Calculated properties

binary-encounter-Bethe (BEB) theory on G0W0 levels//ωB97X-D3(BJ) run on gaseous InCl2(OSiH3), name: dichloro(siloxo)indium (remark: not checked against measurements) finished: k_ion (Maxwellian electrons, k_BT = 2 eV) = 2.5e-16 m³/s, k_ion (Maxwellian electrons, k_BT = 3 eV) = 2.6e-15 m³/s, k_ion (Maxwellian electrons, k_BT = 5 eV) = 1.9e-14 m³/s, k_ion (Maxwellian electrons, k_BT = 10 eV) = 1.1e-13 m³/s
r²SCAN run on Ga-doped MgZnO2 (Pmc2₁) with 3.12% of the Zn sites replaced by Ga (6.6×10²⁰ cm⁻³), atomically ordered alloy, neutral dopants on a regular lattice, r2SCAN cell of the dopant-free crystal, SOC off (remark: the same calculation in HSE06 missed its lab check) finished: rigid-band blue shift of the absorption edge of the undoped host at the same electron density = 0.760 eV, optical effective mass of the undoped host in the rigid-band approximation at the same electron concentration = 0.439 m_e, unscreened plasma energy of the undoped host in the rigid-band approximation at the same electron concentration = 1.44 eV
HSE run on near-interfacial V_O defect containing 2 added F atoms, a-La2O3 on a-SiO2, 0.5 Å into the a-La2O3 from interface 1 (remark: one site in one model; a nearby site is lower; a lower state of another sort isn't counted; a lower structure may be missing; not checked against measurements) finished: E_b relative to 2 free F atoms (positive if bound), E_F at the VBM of a-La2O3 = 8.23 eV
rev-vdW-DF2 run on α-cristobalite SiO2(101) with 4.9 single silanols per nm², band of the symmetric C-H stretch of CH3 bonded to C (one mode per cell) at the reacting site before the step O-Ru(EtCp)* + N2H4 → O-Ru(NHNH2)* + EtCpH (earlier: Ru(EtCp)(dmpd) binds at O-H and loses dmpd as Hdmpd; dmpd = 2,4-dimethylpentadienyl), 1.6 nm² cell finished: mean length of the bonds involved in the stretch = 1.102 angstrom
PBE0-D3(BJ) on r2SCAN+rVV10 geometries run on Na2Si2O5 in non-crystalline form, reaction Si-O + HF → Si-F + H-O of one molecule with one Si-O bond, single site picked for low TS energy, d(Si–O) = 1.57 Å, attacked Si coordination 4 O, leaving O coordination 1 Si + 3 Na, angles to the bond at that O = 94°, 99°, 127° (remark: not checked against measurements; a learned potential made the glass; other bonds change too; the search is unsure in glasses with a metal) finished: pre-reaction complex (PRC) formation energy from the free gas molecule and the empty glass host = -0.71 eV
HSE run on near-interface P_Si in the SiO2/Si3N4 system, mixed N/O coordination (1 N, 3 O), 0.9 Å inside a-SiO2 from interface 2 (remark: one site in one model; shallow levels aren't counted) finished: stable charge state at the VBM of amorphous Si3N4 = 1 e, stable charge q with the Fermi energy at the amorphous Si3N4 conduction-band edge = -1 e
HSE06 on r2SCAN geometries run on amorphous indium gallium oxide with an atomic In:Ga ratio of 1:2, Ga atom (bonded to 4 O; 3.56 Å from the defect) at interstitial H (charge -1; as a hydroxyl; nearest metals Ga at 2.4 Å, Ga at 2.5 Å, Ga at 2.7 Å, Ga at 2.8 Å and In at 3.2 Å) (remark: such values missed their lab check; a learned potential made the glass; it may ionize in a larger cell; metals trap two of the electrons, and in HSE06 such forms are almost never as stable as charge +1) finished: C_Q(⁷¹Ga) = -28.9 MHz
HSE run on V_N–2F complex near the interface of SiO2 on the polar GaN faces, 1.3 Å deep in GaN, interface 1, Ga-face (0001) GaN/SiO2 (remark: one site in one model) finished: total spin magnetic moment (q = -1) = 0.00 μB
transition-state theory with Eckart tunneling on PW6B95-D3(BJ)//ωB97X-D3(BJ) run on homogeneous gas reaction in which SiH2I2 and SnCl4 swap ligands to yield SiHClI2 and SnHCl3 (remark: not checked against measurements) finished: log₁₀[k_∞(100 °C)/(cm³ molec⁻¹ s⁻¹)] = -31.1, log₁₀[k_∞(200 °C)/(cm³ molec⁻¹ s⁻¹)] = -27.8, log₁₀[k_∞(300 °C)/(cm³ molec⁻¹ s⁻¹)] = -25.7, log₁₀[k_∞(400 °C)/(cm³ molec⁻¹ s⁻¹)] = -24.2
RPBE on rescaled r2SCAN geometries run on hafnium disilicide (HfSi2) [Cmcm, no. 63], unsupported nanowire of diameter 0.82 nm with its axis along [100], made, 12-atom Hf4Si8 repeat unit (remark: partly reconstructed from the ideal cut) finished: g(E_F), electronic density of states per atom at the Fermi level = 0.728 states/(eV atom)
r²SCAN run on amorphous 3:2:1 indium-gallium-zinc oxide, O atom (bonded to 1 In and 2 Ga; 2.74 Å from the defect) at an O vacancy (charge 0; the missing O was bonded to 2 In and 2 Ga; nearest metals Ga at 1.7 Å, Ga at 1.8 Å, In at 2.0 Å, In at 2.4 Å and In at 3.5 Å) (remark: such values missed their lab check; a learned potential made the glass; includes a lasting rearrangement of the glass) finished: ¹⁷O NMR quadrupolar coupling parameter C_Q = 4.84 MHz, asymmetry parameter η of the electric field gradient tensor = 0.55
LAK on r2SCAN geometries run on amorphous 2:3:1 indium-gallium-zinc oxide, H atom (neighbours Ga at 1.62 Å (which has 4 O), In at 2.07 Å (6 O); nearest O at 2.35 and 2.58 Å) at an O vacancy with one H 3.4 Å away (charge 0; as H on metal; the missing O was bonded to 2 In and 2 Ga; the metals nearest to the vacant site are In at 2.2 Å, In at 2.3 Å, Zn at 2.4 Å, In at 2.7 Å and Ga at 3.2 Å) (remark: not checked against measurements; a learned potential made the glass; this form is never the stable one in HSE06) finished: A_iso(¹H) = 4.4 MHz, smallest-magnitude principal value of the ¹H hyperfine tensor = 3.5 MHz, ¹H hyperfine interaction along the principal axis of second-strongest coupling = 3.9 MHz, ¹H A-tensor principal value (largest by absolute value) = 5.7 MHz
RPBE//rev-vdW-DF2 run on the reaction H2* + I* → HI* + H* on Si-terminated ZrSi2(021) (axes c < a < b) (remark: not checked against measurements) finished: reaction energy for separately adsorbed reactants and products = 0.91 eV
CCSD(T)//ωB97X-D3(BJ) run on the gas-phase dissociation HfCl3(OEt) → HfCl3 + OEt (remark: not checked against measurements; a structure keeps a stray imaginary mode) finished: bond dissociation energy at 0 K = 5.47 eV
r²SCAN run on titanium mononitride (TiN) [Fm-3m, no. 225], ordered alloy with silicon at a site fraction x = 1/8 on the titanium sublattice, neutral Ti7SiN8 cell of symmetry Fm-3m, in tension along [100], other stresses relaxed finished: shortest Ti–N bond length at peak stress among bonds present in the unstrained crystal = 2.06 angstrom, length of the longest original Ti–N bond at the stress maximum = 2.61 angstrom, shortest Si–N bond length at peak stress among bonds present in the unstrained crystal = 1.91 angstrom, length of the longest original Si–N bond at the stress maximum = 2.17 angstrom
HISS run on 2 F at a regular Si–Si bond near the interface of SiO2 on Si0.75Ge0.25(001) held at the Si lattice constant by strain, distance from interface 1 into the Si0.75Ge0.25: 1.5 Å (remark: one site in one model; shallow levels aren't counted; includes a wider rearrangement of the stack; its depth differs with its charge) finished: charge state stable throughout the band gap of Si0.75Ge0.25 = 0.00 e
HSE06 on r2SCAN geometries run on In2O3 (Ia-3) with Bi on 6.25% of the In sites (1.9×10²¹ cm⁻³), periodic array of neutral dopants, site beside 6 O, at the undoped r2SCAN lattice, site symmetry -3, no spin-orbit coupling (remark: not checked against measurements; another form is close in energy, and other methods may prefer it) finished: calculated eigenvalue gap between occupied and empty bands of the doped system on the k-mesh used = 2.118 eV
r2SCAN+rVV10 + transition-state theory with a kT/h prefactor run on Si dangling bond backed by three C near the nitrided SiO2/4H-SiC interface on the polar faces, 0.7 Å into the 4H-SiC from interface 1, the Si face, (0001), of 4H-SiC against nitrided SiO2, total charge 0, reaction: Si• + HCl → Si-Cl + H (remark: one path at one site in one model; not checked against measurements) finished: log10 of the reverse-reaction rate per second with zero-point vibrational energy correction, 125 °C = 4.3, log10 of the reverse-reaction rate per second with zero-point vibrational energy correction, 400 °C = 8.1
r2SCAN-D4/SMD//B3LYP-D4 run on the aqueous cleavage of the Ge-Ge bond of Ge(GeH3)(OH)2-GeH3 (a cluster model of germanium) by OH⁻, 1 further explicit water, etchant at 1 mol/L, associative path (remark: this method missed its lab check; with so few waters the separated reactants lie too high, so the etchant seems too reactive) finished: ΔG_PC relative to isolated reactants (T = 25 °C) = -16.5 kJ/mol
r²SCAN run on monoclinic P21/c Hf0.5Zr0.5O2 with 1.56% anion-site C doping and 1.56% of O sites vacant for charge compensation, 0 GPa, Hf16Zr16CO62 quasirandom supercell, single configuration (remark: not checked against measurements) finished: energy referenced to the polar Pca21 structure = -66.2 meV per formula unit
r2SCAN+rVV10 with HSE06 band edges run on Bi3SbTe6 [R-3m, no. 166], Mo interstitial defect (Mo_{i}), ordered alloy (remark: a lower state may be missing; spin-orbit coupling matters here, and is left out; less sure for a partly filled d or f shell; a charge may not be stable; this method missed its lab check) finished: (+2/+3) triple donor level above the valence band = 0.43 eV, (+2/+3) triple donor level below the conduction band = 0.27 eV, (+1/+2) double donor level above the valence band = 0.60 eV, (+1/+2) double donor level below the conduction band = 0.10 eV, (0/+1) donor level above the valence band = 0.61 eV, (0/+1) donor level below the conduction band = 0.08 eV
one-shot HSE06 on r2SCAN+rVV10 orbitals and geometries run on freestanding (11-20)-oriented α-Ga2O3 (corundum structure, R-3c) film 4 cation layers thick, Miller indices referred to a 5.0 × 5.0 × 13.4 Å cell, clean surface (remark: not checked against measurements; the k-mesh can miss a band edge) finished: E_vac − E_VBM averaged over both surfaces = 8.29 eV, electron affinity averaged over both surfaces = 4.71 eV
RPBE//rev-vdW-DF2 run on MoF5* dissociation to MoF4* + F* over Si-precovered, Si-terminated Mo3Si(110) (17.7 adatoms/nm²), 1.35 nm² surface supercell (remark: this method puts whole depositions too far uphill; the surface itself rearranges; the search may have missed a lower arrangement of the layer) finished: reaction energy for separately adsorbed reactants and products = -0.90 eV
transition-state theory with Eckart tunneling on CCSD(T)//ωB97X-D3(BJ) run on bimolecular gas-phase abstraction step O + Ti(CH3)Cl3 → Ti(CH2)Cl3 + OH (remark: not checked against measurements; a lower saddle may exist; its basis overbinds saddles with such heavy atoms, so the barrier is probably too low) finished: log₁₀[k_∞(100 °C)/(cm³ molec⁻¹ s⁻¹)] = -16.2, log₁₀[k_∞(200 °C)/(cm³ molec⁻¹ s⁻¹)] = -15.4, log₁₀[k_∞(300 °C)/(cm³ molec⁻¹ s⁻¹)] = -14.8, log₁₀[k_∞(400 °C)/(cm³ molec⁻¹ s⁻¹)] = -14.3